When the O atom (of those within 4 Å) whose 1s level changes most at an O vacancy (charge 0) in amorphous In-Ga mixed oxide with a molar In-to-Ga ratio of 1:1 is calculated with HSE06 on r2SCAN geometries (remark: such values missed their lab check; a learned potential made the glass; some sites may ionize in a larger cell; some sites aren't minima in HSE06; some sites include a lasting rearrangement of the glass), the site-averaged magnitude of C_Q for ¹⁷O coordinated to 2 In and 2 Ga (3 sites) is 3.34 MHz, the average absolute quadrupolar coupling constant C_Q of O-17, 3 sites bonded to 3 In is 4.56 MHz, the site-averaged magnitude of C_Q for ¹⁷O coordinated to 3 In and 1 Ga (3 sites) is 3.35 MHz and the site-averaged magnitude of C_Q for ¹⁷O coordinated to 1 In and 2 Ga (5 sites) is 5.31 MHz.
We ran r2SCAN on the O atom (of those within 4 Å) whose 1s level changes most at interstitial H (charge -1) in amorphous In-Zn oxide (In:Zn = 2:1) (remark: such values missed their lab check; a learned potential made the glass; some sites may ionize in a larger cell; some sites aren't minima in HSE06; some sites include a lasting rearrangement of the glass; most sites probably have a lower form) and found that its mean abs(C_Q) of ¹⁷O over 33 sites is 3.41 MHz, its ¹⁷O C_Q magnitude (min of 33 sites) is 1.13 MHz, its maximum magnitude of the ¹⁷O quadrupolar coupling constant C_Q over 33 sites is 5.62 MHz, its 1σ dispersion in the magnitude of C_Q (e²qQ/h) for ¹⁷O over 33 sites is 1.21 MHz, its site-averaged magnitude of C_Q for ¹⁷O coordinated to 2 In and 1 Zn (4 sites) is 4.69 MHz and its site-averaged magnitude of C_Q for ¹⁷O coordinated to 2 In and 2 Zn (4 sites) is 3.31 MHz.
We ran r2SCAN on the O atom (of those within 4 Å) whose 1s level changes most at an O vacancy (charge 0) in a-InGaZnO4 (low density, 5.24 g/cc) (remark: such values missed their lab check; a learned potential made the glass; some sites aren't minima in HSE06; some sites include a lasting rearrangement of the glass) and found that its mean abs(C_Q) of ¹⁷O over 33 sites is 4.11 MHz, its ¹⁷O C_Q magnitude (min of 33 sites) is 1.10 MHz, its maximum magnitude of the ¹⁷O quadrupolar coupling constant C_Q over 33 sites is 6.16 MHz and its 1σ dispersion in the magnitude of C_Q (e²qQ/h) for ¹⁷O over 33 sites is 1.50 MHz.
When the O atom (of those within 4 Å) whose 1s level changes most at an O vacancy holding one H (charge +1) in amorphous Ga-Zn mixed oxide with a molar Ga-to-Zn ratio of 1:1 is calculated with r2SCAN (remark: such values missed their lab check; a learned potential made the glass; some sites include a lasting rearrangement of the glass), the mean abs(C_Q) of ¹⁷O over 24 sites is 4.47 MHz, the ¹⁷O C_Q magnitude (min of 24 sites) is 1.76 MHz, the maximum magnitude of the ¹⁷O quadrupolar coupling constant C_Q over 24 sites is 6.19 MHz, the 1σ dispersion in the magnitude of C_Q (e²qQ/h) for ¹⁷O over 24 sites is 1.48 MHz, the site-averaged magnitude of C_Q for ¹⁷O coordinated to 2 Ga and 1 Zn (9 sites) is 5.50 MHz and the site-averaged magnitude of C_Q for ¹⁷O coordinated to 2 Ga and 2 Zn (6 sites) is 2.25 MHz.
We ran HSE06 on r2SCAN geometries on the O atom (of those within 4 Å) whose 1s level changes most at interstitial H (charge -1) in amorphous In-Ga mixed oxide with a molar In-to-Ga ratio of 3:1 (remark: such values missed their lab check; a learned potential made the glass; some sites may ionize in a larger cell; some sites aren't minima in HSE06; some sites include a lasting rearrangement of the glass; most sites probably have a lower form) and found that its mean abs(C_Q) of ¹⁷O over 34 sites is 4.02 MHz, its ¹⁷O C_Q magnitude (min of 34 sites) is 1.14 MHz, its maximum magnitude of the ¹⁷O quadrupolar coupling constant C_Q over 34 sites is 6.54 MHz, its 1σ dispersion in the magnitude of C_Q (e²qQ/h) for ¹⁷O over 34 sites is 1.52 MHz, its site-averaged magnitude of C_Q for ¹⁷O coordinated to 2 In and 1 Ga (8 sites) is 4.99 MHz and its average absolute quadrupolar coupling constant C_Q of O-17, 10 sites bonded to 3 In is 4.30 MHz.
We ran LAK on r2SCAN geometries on a hydroxyl's O at interstitial H (charge -1; with two electrons trapped on metals) in amorphous Ga2O3 (remark: such values missed their lab check; a learned potential made the glass; some sites may ionize in a larger cell; most sites include a lasting rearrangement of the glass) and found that its mean abs(C_Q) of ¹⁷O over 34 sites is 6.31 MHz, its ¹⁷O C_Q magnitude (min of 34 sites) is 3.99 MHz, its maximum magnitude of the ¹⁷O quadrupolar coupling constant C_Q over 34 sites is 7.88 MHz, its 1σ dispersion in the magnitude of C_Q (e²qQ/h) for ¹⁷O over 34 sites is 1.08 MHz, its average absolute quadrupolar coupling constant C_Q of O-17, 29 sites bonded to 2 Ga is 6.40 MHz and its average absolute quadrupolar coupling constant C_Q of O-17, 3 sites bonded to 3 Ga is 5.12 MHz.
When the O atom (of those within 4 Å) whose 1s level changes most at an O vacancy holding one H (charge +1) in amorphous In-Zn mixed oxide with a molar In-to-Zn ratio of 5:1 is calculated with HSE06 on r2SCAN geometries (remark: such values missed their lab check; a learned potential made the glass; some sites include a lasting rearrangement of the glass), the mean abs(C_Q) of ¹⁷O over 21 sites is 3.06 MHz, the ¹⁷O C_Q magnitude (min of 21 sites) is 1.23 MHz, the maximum magnitude of the ¹⁷O quadrupolar coupling constant C_Q over 21 sites is 6.07 MHz, the 1σ dispersion in the magnitude of C_Q (e²qQ/h) for ¹⁷O over 21 sites is 1.47 MHz, the site-averaged magnitude of C_Q for ¹⁷O coordinated to 3 In and 1 Zn (8 sites) is 3.34 MHz and the average absolute quadrupolar coupling constant C_Q of O-17, 9 sites bonded to 4 In is 2.07 MHz.